1. MnPt7 (Fm-3m), u: 2.0, j: 0.5, double counting: fixed, bands: r2scan, kelvin: 600: r2SCAN+DMFT at 600 K with U = 2 eV, J = 0.5 eV and a fixed double counting (remark: with mostly assumed scattering) DMFT-calculated S²/ρ in the PM phase at 600 K 5.8 μW/(cm K²), paramagnetic DMFT electronic thermal conductivity at 600 K 67.9 W/mK
2. RuSb2O6 (P42/mnm), double counting: fixed, bands: r2scan, kelvin: 600: r2SCAN+DMFT at 600 K with a fixed double counting (remark: with mostly assumed scattering) DMFT-calculated S²/ρ in the PM phase at 600 K 37.5 μW/(cm K²), paramagnetic DMFT electronic thermal conductivity at 600 K 4.7 W/mK
3. ScNiSi (Pnma): r2SCAN+DMFT at 600 K with a fixed double counting (remark: with mostly assumed scattering) DMFT-calculated S²/ρ in the PM phase at 600 K 0.0 μW/(cm K²), paramagnetic DMFT electronic thermal conductivity at 600 K 25.7 W/mK
4. Ti5VFe4 (R-3m), double counting: fixed, bands: r2scan, kelvin: 600: r2SCAN+DMFT at 600 K with a fixed double counting (remark: with mostly assumed scattering) DMFT-calculated S²/ρ in the PM phase at 600 K 14.0 μW/(cm K²), electron thermal conductivity at 600 K from dynamical mean-field theory 16.9 W/mK
5. Co6Al5Si (Cmmm): r2SCAN+DMFT at 600 K with a fixed double counting (remark: with mostly assumed scattering) DMFT-calculated S²/ρ in the PM phase at 600 K 0.1 μW/(cm K²), paramagnetic DMFT electronic thermal conductivity at 600 K 39.7 W/mK